{"compound": "a Σ5(310) grain boundary in Mo with S for its roomy atom, in a 3-fold cell", "method": "r2SCAN", "segregation energy per defect [eV]": -1.68, "boundary energy [J/m²]": 1.26, "excess volume [Å]": 0.532, "specific resistance [fΩ m²]": 0.8576}
{"compound": "interstitial B in the amorphous film of an a-Ti₀.₅₀(Si,Ge)0.50/Si₀.₅Ge₀.₅ contact (site 3, 1 Ti, 2 Ge and 1 Si neighbors, sample 4)", "method": "r2SCAN", "volume added by the dopant [Å³]": 10.1, "energy left once the dopant is taken out [eV]": 0.00081, "volume change left once the dopant is taken out, in size [Å³]": 0.097}
{"compound": "O₂/Ru(0001) (clean surface, strain ε = +8%)", "method": "PET-MAD (a learned potential)", "O2 dissociation barrier [eV]": 0.00, "O2 dissociative adsorption energy [eV]": -7.97}
{"compound": "Sb_Si defect coordinated to 3 Ti and 3 Si at site 4 in plane 2 of Si/a-Ti₀.₅₀Si₀.₅₀ junction sample 14", "method": "r2SCAN (VASP, relaxed, cutoff ev: 420, force limit: 0.015, spin orbit: False)", "segregation energy from the bulk [eV]": -0.742, "shift of the electron barrier [eV]": -0.0604, "volume added by the dopant [Å³]": 13.8}
{"compound": "the insertion of SiHF into H3Si-PH2", "method": "ωB97M-V (PySCF, def2-TZVPD)", "binding energy of the complex [kJ/mol]": 48.87, "insertion barrier [kJ/mol]": 19.35, "reaction energy [kJ/mol]": -178.64}
{"compound": "oxygen adlayer on V(110)", "method": "BEEF-vdW (VASP)", "O adsorption energy at 1/4 ML [eV]": -5.02, "O adsorption energy from 1/4 to 1/2 ML [eV]": -4.35, "O adsorption energy from 1/2 to 1 ML [eV]": -3.33, "change in work function at 1/4 ML [eV]": -0.02, "upright O vibration at 1/4 ML [cm⁻¹]": 500}
{"compound": "Σ5(310) GB in Cu with interstitial S at site 1", "method": "LDA (CP2K, on a learned potential's structure)", "specific resistance [fΩ m²]": 0.8562}
{"compound": "Bi migration along the Si⁰–Si³⁺–O path at the Si(001)/SiO₂ interface (model A, entry 1, Si–Si = 2.39 Å, Si–O–Si = 118°)", "method": "HSE06", "energy change in the hop [eV]": 0.365, "migration barrier [eV]": 1.01}
{"compound": "second variant of the Σ17(530) grain boundary in copper with oxygen occupying interstice 1", "method": "LDA (CP2K, unrelaxed, minimal basis)", "specific resistance [fΩ m²]": 0.4207}
{"compound": "2-fold supercell of the Mo Σ13(510) CSL boundary with a compressed-site monovacancy", "method": "LDA (CP2K, on a learned potential's structure)", "specific resistance [fΩ m²]": 0.8237}
{"compound": "Ga-for-Si substitution in layer 2 of a-Ti₀.₃₃(Si,Ge)0.67/Si₀.₅Ge₀.₅ interface sample 2 (site 1, NN: 2 Ge + 2 Si)", "method": "PET-MAD (a learned potential, unrelaxed)", "segregation energy from the bulk [eV]": 0.166}
{"compound": "O/Re(0001) after exposure to 10 L of O₂ at 450 K", "method": "PET-MAD (a learned potential)", "adsorption energy of the last O atoms [eV]": -4.19, "mean O adsorption energy [eV]": -4.57}
{"compound": "a (10-12) grain boundary in Ru with C in hole 2", "method": "PET-MAD (a learned potential)", "segregation energy per defect [eV]": -0.798, "excess volume [Å]": 0.332}
{"compound": "Si hopping along Si¹⁺-Si³⁺-O at a Si(110)/SiO2 interface, model C (entry 55: Si-Si 2.40 Å, Si-O-Si 142°) at -5.0% strain", "method": "PET-MAD (a learned potential)", "formation energy relative to the atom in crystalline Si [eV]": 3.83, "migration barrier [eV]": 2.05}
{"compound": "a-Ti₀.₅₀Si₀.₅₀/Si interface model 22 with Ga_Si in plane 3 (site 1, 4 Si in the first shell)", "method": "HSE06 with spin–orbit coupling", "segregation energy from the bulk [eV]": -0.493, "shift of the electron barrier [eV]": 0.598}
{"compound": "oxygen on a monolayer of Re on V(110)", "method": "PET-MAD (a learned potential)", "O adsorption energy at 1/4 ML [eV]": -4.25, "O adsorption energy from 1/4 to 1/2 ML [eV]": -3.92, "O adsorption energy from 1/2 to 1 ML [eV]": -3.19, "upright O vibration at 1/4 ML [cm⁻¹]": 532}
{"compound": "W Σ3(112) with substitutional Si at the compressed GB site", "method": "r2SCAN", "segregation energy per defect [eV]": -0.389, "boundary energy [J/m²]": 0.334, "excess volume [Å]": 1.15, "specific resistance [fΩ m²]": 2.044}
{"compound": "one Ge atom moving from O to O past the Zn-substituted Si⁴⁺ site at the interface between (111) silicon and SiO₂ (model A, Si-O-Si angles of 131° and 117° around site 8) under a strain of +1.5%", "method": "PET-MAD (a learned potential)", "formation energy relative to the atom in crystalline Si [eV]": -0.447, "migration barrier [eV]": 0.511}
{"compound": "a (11-23) grain boundary in Ru with O in hole 1 and S for its roomy atom", "method": "PET-MAD (a learned potential)", "segregation energy per defect [eV]": -1.80, "boundary energy [J/m²]": -0.463, "excess volume [Å]": 0.784}
{"compound": "a Σ17(410) grain boundary in Cu, second form, with its roomy atom taken out", "method": "r2SCAN", "segregation energy per defect [eV]": -1.57, "boundary energy [J/m²]": 0.973, "excess volume [Å]": 0.306, "specific resistance [fΩ m²]": 0.1263}
{"compound": "oxygen on a +1% strained osmium (0001) surface with a layer of ruthenium just beneath the top atomic layer", "method": "the mean of r2SCAN and BEEF-vdW", "O adsorption energy at 1/4 ML [eV]": -2.72, "O adsorption energy from 1/4 to 1/2 ML [eV]": -2.19, "O adsorption energy from 1/2 to 1 ML [eV]": -1.59, "change in work function at 1/4 ML [eV]": -0.02, "upright O vibration at 1/4 ML [cm⁻¹]": 486, "energy of swapping the top two layers under oxygen [eV/atom]": -0.14}
{"compound": "Sn for Si in plane 1 (site 2, with 3 Ti and 3 Si as neighbours) at a contact of amorphous Ti0.50Si0.50 on Si, sample 23", "method": "PET-MAD (a learned potential, unrelaxed)", "segregation energy from the bulk [eV]": -0.292}
{"compound": "a-Ti₀.₅₀Si₀.₅₀/Si interface model 3 with In_Si in plane 4 (site 2, 4 Si in the first shell)", "method": "r2SCAN (VASP, relaxed)", "segregation energy from the bulk [eV]": -0.788, "shift of the electron barrier [eV]": 0.596, "volume added by the dopant [Å³]": 5.43}
{"compound": "Si(III)–AlH–Ge migration path of O at the Si(110)–SiO₂ boundary (structure D, bridging O replaced by AlH and the second Si(III) by Ge, across site 13, Si–O–Si = 137°)", "method": "HSE06 (VASP, on relaxed structures, cutoff ev: 600, fock grid: Normal)", "formation energy relative to the atom in crystalline Si [eV]": -2.13, "energy change in the hop [eV]": 1.62}